First-principles data

When an O atom (bonded to 3 In and 1 Ga; to 2 In and 1 Ga without the defect; 2.46 Å from the defect) at an O vacancy holding one H (charge -1; as H on metal; the missing O was bonded to 2 In and 1 Ga; nearest metals Ga at 1.5 Å, In at 1.8 Å, In at 2.3 Å, Zn at 3.1 Å and Zn at 3.2 Å) in amorphous InGaZnO4 (cooled at 3 K/ps) is calculated with HSE06 on r2SCAN geometries (remark: such values missed their lab check; a learned potential made the glass; it may ionize in a larger cell; metals trap two of the electrons, and in HSE06 such forms are almost never as stable as charge +1), the quadrupole coupling C_Q of ¹⁷O is 3.91 MHz.
We ran HSE06 on r2SCAN geometries on an O atom (bonded to 4 In; 3.19 Å from the defect) at interstitial H (charge -1; as H on metal; nearest metals In at 1.9 Å, In at 2.0 Å, In at 2.8 Å, In at 2.8 Å and In at 3.1 Å) in In₂O₃ in the amorphous phase (remark: such values missed their lab check; a learned potential made the glass; usually not the lowest form at this charge; includes a lasting rearrangement of the glass; the sign means little, as η is near 1) and found that its quadrupole coupling C_Q of ¹⁷O is 2.56 MHz.
We ran LAK on r2SCAN geometries on an O atom (neighbours Ga at 1.82 Å (which has 4 O), Ga at 1.84 Å (4 O), Ga at 2.04 Å (4 O); 2.53 Å from the defect) at an O vacancy holding two H (charge 0; as two H on metals; the missing O was bonded to 3 Ga; nearest metals Ga at 1.8 Å, Ga at 1.8 Å, Ga at 2.5 Å, Ga at 3.1 Å and Ga at 3.5 Å) in Ga₂O₃ in the amorphous phase (remark: such values missed their lab check; a learned potential made the glass) and found that its quadrupole coupling C_Q of ¹⁷O is 5.08 MHz and its field-gradient asymmetry η is 0.78.
When an O atom (bonded to 2 In, 1 Ga and 1 Zn; 3.28 Å from the defect) at interstitial H (charge -1; as H on metal; nearest metals Zn at 1.7 Å, In at 1.9 Å, In at 3.0 Å, In at 3.3 Å and Ga at 3.4 Å) in In-Ga-Zn oxide (amorphous, 3:1:1 metal atomic ratio) is calculated with HSE06 on r2SCAN geometries (remark: such values missed their lab check; a learned potential made the glass; usually not the lowest form at this charge), the quadrupole coupling C_Q of ¹⁷O is -2.31 MHz.
When an O atom (bonded to 2 In and 1 Ga; 3.09 Å from the defect) at an O vacancy holding one H (charge -1; as H on metal; the missing O was bonded to 3 In and 1 Ga; nearest metals Ga at 1.6 Å, In at 2.3 Å, In at 2.6 Å, In at 3.0 Å and In at 3.6 Å) in amorphous In-Ga mixed oxide with a molar In-to-Ga ratio of 3:1 is calculated with LAK on r2SCAN geometries (remark: such values missed their lab check; a learned potential made the glass; it may ionize in a larger cell; metals trap two of the electrons, and in HSE06 such forms are almost never as stable as charge +1), the quadrupole coupling C_Q of ¹⁷O is 4.63 MHz.
We ran r²SCAN on an O atom (bonded to 1 In, 1 Ga and 1 Zn; 2.83 Å from the defect) at interstitial H (charge -1; as a hydroxyl; nearest metals Ga at 2.5 Å, Zn at 2.8 Å, In at 2.9 Å, Ga at 3.0 Å and Zn at 3.3 Å) in amorphous In-Ga-Zn oxide (In:Ga:Zn = 1:1:2) (remark: such values missed their lab check; a learned potential made the glass; metals trap two of the electrons, and in HSE06 such forms are almost never as stable as charge +1; includes a lasting rearrangement of the glass) and found that its quadrupole coupling C_Q of ¹⁷O is 4.98 MHz and its field-gradient asymmetry η is 0.71.
When an O atom (bonded to 1 In and 3 Zn; 2.75 Å from the defect) at an O vacancy holding one H (charge -1; as H on metal; the missing O was bonded to 1 In and 3 Zn; nearest metals Zn at 1.8 Å, Zn at 2.2 Å, In at 2.3 Å, Zn at 2.5 Å and Zn at 3.1 Å) in amorphous In-Zn mixed oxide with a molar In-to-Zn ratio of 1:5 is calculated with r²SCAN (remark: such values missed their lab check; a learned potential made the glass; it may ionize in a larger cell; metals trap two of the electrons, and in HSE06 such forms are almost never as stable as charge +1), the quadrupole coupling C_Q of ¹⁷O is 3.79 MHz and the field-gradient asymmetry η is 0.57.
We ran HSE06 on r2SCAN geometries on an O atom (bonded to 3 In and 1 Zn; 2.79 Å from the defect) at interstitial H (charge -1; as H on metal; nearest metals Zn at 1.6 Å, In at 1.8 Å, In at 3.0 Å, Ga at 3.2 Å and In at 3.2 Å) in In-Ga-Zn oxide (amorphous, 4:1:1 metal atomic ratio) (remark: such values missed their lab check; a learned potential made the glass; usually not the lowest form at this charge) and found that its quadrupole coupling C_Q of ¹⁷O is 2.08 MHz.
When an O atom (bonded to 1 Ga and 2 Zn; to 2 Ga and 1 Zn without the defect; 2.90 Å from the defect) at an O vacancy holding one H (charge +1; as H on metal; the missing O was bonded to 1 In, 1 Ga and 2 Zn; nearest metals Ga at 1.7 Å, In at 2.2 Å, Zn at 2.9 Å, Zn at 3.0 Å and Zn at 3.0 Å) in amorphous In-Ga-Zn oxide (In:Ga:Zn = 3:1:2) is calculated with r²SCAN (remark: such values missed their lab check; a learned potential made the glass; includes a lasting rearrangement of the glass), the quadrupole coupling C_Q of ¹⁷O is 4.82 MHz and the field-gradient asymmetry η is 0.39.
We ran LAK on r2SCAN geometries on an O atom (bonded to 1 In, 2 Ga and 1 Zn; 2.69 Å from the defect) at interstitial H (charge -1; as H on metal; nearest metals Zn at 1.6 Å, Ga at 1.8 Å, Ga at 2.7 Å, Ga at 3.4 Å and Ga at 3.4 Å) in In-Ga-Zn oxide (amorphous, 1:4:1 metal atomic ratio) (remark: such values missed their lab check; a learned potential made the glass; usually not the lowest form at this charge; the sign means little, as η is near 1) and found that its quadrupole coupling C_Q of ¹⁷O is 4.04 MHz.
We ran r²SCAN on an O atom (bonded to 1 In and 2 Ga; 3.76 Å from the defect) at interstitial H (charge -1; as H on metal; nearest metals Ga at 1.7 Å, Ga at 1.8 Å, Ga at 2.3 Å, Ga at 2.8 Å and In at 3.3 Å) in amorphous In-Ga oxide (In:Ga = 1:5) (remark: such values missed their lab check; a learned potential made the glass; usually not the lowest form at this charge) and found that its quadrupole coupling C_Q of ¹⁷O is 3.86 MHz and its field-gradient asymmetry η is 0.34.
We ran LAK on r2SCAN geometries on an O atom (bonded to 3 In; 3.42 Å from the defect) at an O vacancy (charge 0; the missing O was bonded to 3 In and 1 Zn; nearest metals In at 1.7 Å, In at 1.9 Å, Zn at 2.2 Å, In at 2.7 Å and In at 3.5 Å) in amorphous In-Ga-Zn oxide (In:Ga:Zn = 5:1:3) (remark: such values missed their lab check; a learned potential made the glass) and found that its quadrupole coupling C_Q of ¹⁷O is 4.46 MHz.